{"compound": "amorphous SiO₂ with a methylated surface, used as a model of SiOCH, having 2.8 Si-CH₃ and 1.4 OH per square nanometer", "system": "reaction O-H* + Ru(dmpd)2 → O-Ru(dmpd)* + Hdmpd (Ru(dmpd)2 = bis(2,4-dimethylpentadienyl)ruthenium), 1.45 nm² cell, gas at 10 Pa", "method": "transition-state theory on r2SCAN+rVV10", "remark": "not checked against measurements; one patch of a glass that a learned potential made; the slab may have a lower form", "Arrhenius desorption energy E_des of the gaseous product, T = 250 °C [eV]": 1.52, "log10(A_des / s⁻¹) for the gaseous product at 250 °C": 19.9, "log10 of the first-order rate constant for desorption of the gaseous product in s⁻¹ at 250 °C": 5.2}
{"compound": "a-InGaZnO₄", "system": "O atom (bonded to 1 In, 1 Ga and 2 Zn; 2.76 Å from the defect) at an O vacancy (charge 0; the missing O was bonded to 1 In, 1 Ga and 2 Zn; nearest metals In at 1.7 Å, Zn at 1.9 Å, Zn at 2.1 Å, Ga at 2.6 Å and In at 3.3 Å)", "method": "LAK on r2SCAN geometries", "remark": "such values missed their lab check; a learned potential made the glass", "C_Q(¹⁷O) [MHz]": -3.41}
{"compound": "AlN(101̄0) passivated with one NH₂ group on every outermost Al and one H atom on every outermost N", "system": "band of the wag of NH2 bonded to Al (mixed with the torsion of NH2 bonded to Al; 5 modes per cell) at the reacting site before the step N-H* + HfCl4 → N-HfCl3* + HCl, 0.9 nm² cell", "method": "HSE06-D3(BJ)", "remark": "less sure, as it couples to atoms that were held", "intensity-weighted average harmonic wavenumber [cm⁻¹]": 627}
{"compound": "gaseous PH2(OH)", "system": "name: hydroxyphosphine", "method": "ωB97X-D3(BJ)", "ZPVE [eV]": 0.869, "lowest harmonic frequency [cm⁻¹]": 283, "largest harmonic wavenumber [cm⁻¹]": 3901}
{"compound": "otherwise hydrogen-saturated 2×1 silicon (001) surface", "system": "band of the twist of SiH2 bonded to Cl and Sn (one mode per cell) at the reacting site after the step SiH2Cl2(g) → SiH2Cl* + Cl* (at the two atoms of one dimer (bare Si and bare Sn)), 2.4 nm² cell", "method": "PBEsol", "remark": "not checked against measurements; the product may have lower forms", "I_IR per cell (E ⊥ surface) [km/mol]": 0.4}
{"compound": "Ti substituting for Ni at the (110) twin boundary in MnP-type NiSi", "system": "one solute atom per 0.68 nm²", "method": "r2SCAN", "remark": "not checked against measurements", "segregation energy at the most stable site, relative to a substitutional site in bulk NiSi (negative = favorable segregation) [eV]": -0.71}
{"compound": "the product complex of the gas-phase ligand exchange IrF6 + SiH3N(CH3)2 → Ir(N(CH3)2)F5 + SiH3F", "system": "quartet", "method": "PBE0-D3(BJ)//ωB97X-D3(BJ)", "remark": "not checked against measurements; strong spin-orbit coupling is left out", "H − H(separated reactants) at 298 K [kJ mol⁻¹]": -242.9}
{"compound": "the reaction CH3CH2CH2CH2* → CH3CH2CH2CH* + H* on Ru(10-11)", "method": "rev-vdW-DF2", "transition-state C–H bond length for the bond being broken [Å]": 1.58, "abs(ν_imag) at the TS, rigid slab [cm⁻¹]": 824, "q_ads(TS), net Bader charge [e]": -0.35, "ZPE correction to the forward barrier [eV]": -0.11}
{"compound": "InP", "space_group": "F-43m", "system": "in compression along [111], other stresses relaxed", "method": "r2SCAN", "σ_true (compression positive) at compressive strain ε = 23.1% [GPa]": 18.9, "σ_true (compression positive) at compressive strain ε = 24% [GPa]": 18.8, "σ_true (compression positive) at compressive strain ε = 26% [GPa]": 18.3}
{"compound": "amorphous HfO₂ surface with an OH density of 6.7 nm⁻²", "system": "methoxo(methyl)bis(methylcyclopentadienyl)hafnium adsorbed on a full inhibitor layer of butylphosphonic acid (bound by BuPO3H2 + OH* → PC4H10O3* + H2O; 3.3 per nm²), 1.19 nm² cell, gas at 10 Pa", "method": "transition-state theory on r2SCAN+rVV10", "remark": "not checked against measurements; one patch of a glass that a learned potential made; with estimated vibrations", "log10(θ) at adsorption-desorption equilibrium for the intact molecule, 250 °C, reactions ignored": -7.0}
{"compound": "a-Al₂O₃-coated a-In₃GaZn₂O₈", "system": "Al atom (bonded to 5 O at 1.81 to 1.99 Å; 4.9 Å into the amorphous Al2O3 from the interface) in a stack", "method": "HSE06 ΔSCF", "remark": "atoms' shifts narrowly missed their lab check; one small model of the interface; the frozen core made Al's shifts 12% off in test molecules", "Al 2p binding energy shift relative to the average inside the amorphous Al₂O₃ [eV]": 0.35}
{"compound": "t-ZrO₂ (001) slab in vacuum (P42/nmc, 6 cation layers)", "system": "indexed on a 3.6 × 3.6 × 5.2 Å cell, 2×1 cell, bare", "method": "one-shot HSE06 on r2SCAN+rVV10 orbitals and geometries", "remark": "not checked against measurements", "surface energy γ (mean of both faces) [J/m2]": 1.27, "relative energy with the bulk monoclinic (P21/c) phase set to zero [meV per cation]": 437.7, "total energy of the corresponding bulk phase relative to the bulk m-phase (P21/c) [meV per cation]": 96.6}
{"compound": "GdScO₃ crystallized in a perovskite lattice", "system": "(001) film at +3% biaxial strain, space group Cc", "method": "LDA", "remark": "not checked against measurements; 4f levels left out", "calculated VBM–CBM gap [eV]": 4.29}
{"compound": "Sn_ad on free-standing ML 2H-MoS₂", "method": "r2SCAN+rVV10", "remark": "such values missed their lab check", "charge-state transition level (2+/+) referenced to the VBM [eV]": -0.06, "charge-state transition level (2+/+) under the CBM [eV]": 1.83, "charge-state transition energy E(+2/+1) on the absolute vacuum scale [eV]": -6.22, "charge-state transition level (+/0) referenced to the VBM [eV]": 1.00, "donor ionization energy (+/0) [eV]": 0.76, "charge-state transition energy E(+1/0) on the absolute vacuum scale [eV]": -5.16}
{"compound": "clean (0001) surface of cobalt", "system": "reaction Hf(NMe2)4 → C8H23HfN4* + H* (by C-H scission; Hf(NMe2)4 = tetrakis(dimethylamido)hafnium) at a full inhibitor layer of ethanol (bound by EtOH → C2H5O* + ½ H2; 5.4 per nm²), less one molecule per cell,, 1.47 nm² cell", "method": "r2SCAN+rVV10", "remark": "not checked against measurements; the reference layer relaxed to a lower form", "transition-state energy relative to the separated reactants [eV]": 0.61, "activation barrier relative to the adsorbed state [eV]": 1.26, "E(adsorbed products) − E(separated reactants) [eV]": -0.18}
{"compound": "reaction Ti(N(CH3)2)2Cp(NH)* → Ti(N(CH3)2)2(Cp)* + NH* on N/Ti-terminated TiN(100)", "method": "harmonic transition-state theory on rev-vdW-DF2", "remark": "this method missed its lab check on barriers; only an estimate, as no saddle converged", "log₁₀ of the forward rate constant k_f (s⁻¹) at 200 °C": -6.7, "log₁₀ of the forward rate constant k_f (s⁻¹) at 300 °C": -3.3, "log₁₀ of the forward rate constant k_f (s⁻¹) at 400 °C": -1.0, "300 °C reverse rate constant per site at unit coverages, log10(k/s⁻¹)": 3.5}